Computed values

Task: estimate the scalar-relativistic r2SCAN result for an isolated neutral La–Ta atom pair (lowest state identified, spin-unrestricted SCF) (remark: spin-contaminated, so the true ground state's may differ).
Answer: net number of unpaired spins (1.5 Å apart) 0.00, net number of unpaired spins (1.6 Å apart) 0.00 and net number of unpaired spins (1.8 Å apart) 0.00

Task: estimate the optB86b-vdW on r2SCAN geometries result for Cu diffusion by exchange with a vacancy in TaN (P-6m2) (N-site substitutional–vacancy pair, vacancy also on the N site) (remark: not checked against measurements; activation energies built on it missed their lab check).
Answer: migration barrier (within the (001) plane) 3.03 eV, upper bound on the migration barrier (in all three dimensions) 5.57 eV and top of the highest hop in which the guest moves (above the lowest guest-vacancy pair) 0.71 eV